[r2SCAN+rVV10] Bi4O4I3Cl in Amm2, (015) surface: E_surf = 0.35 J m-2
[DFT-r2SCAN] GeSi₁₁C₁₂ in Pm, No. 6: volume = 10.5 Å³/atom
[AMSET (on r2SCAN's bands)] Sr2LaAlGe2O9 in Cmcm: photodiode electron mobility μ_n = 32.6 cm2/V·s, photodiode hole mobility μ_h = 2.7 cm2/V·s
[DFT-r2SCAN] Cu₂SiTe₃ in P4₂/mnm, No. 136, (001) surface: E_surf = 0.21 J m-2
[DFT-r2SCAN] PoTe₄At₅ in I4/mmm, No. 139: volume = 44.3 Å³/atom
[DFT-r2SCAN] Na₆Bi₂Mg₂HgCdO₁₂ in P2, No. 3, temperature: 300: largest eigenvalue of κ_lat (r2SCAN, phonon BTE, T = 300 K) = 2.79 W/m·K, Tr(κ_L)/3 of the isotopically pure material at 300 K (BTE, r2SCAN functional) = 2.50 W/m·K, r2SCAN BTE 4ph share of heat-carrying phonon scattering at T = 300 K = 6.1 %, thermal-conductivity-weighted median phonon mean free path at 300 K from r2SCAN BTE calculations = 24.8 nm, r2SCAN phonon thermal conductivity in the a direction at 300 K from Boltzmann transport theory = 2.78 W/m·K, lattice thermal cond. κ_latt ∥ b (T = 300 K, r2SCAN, Boltzmann eq.) = 2.70 W/m·K
[r2SCAN+rVV10] Ba₃Bi₄O₁₂ in Im3̄m, No. 229: D_calc = 7.71 g/cm^3, energy above the lowest-energy combination of other phases = 21 meV atom⁻¹, crystal binding energy relative to isolated atoms = 4.50 eV atom⁻¹, Fermi-level density of states = 0.08 per eV per atom
[DFT-r2SCAN] Ir3Sn2Ge in P-62m: modulus of rigidity (G) = 84 GPa, Young's modulus of elasticity = 219 GPa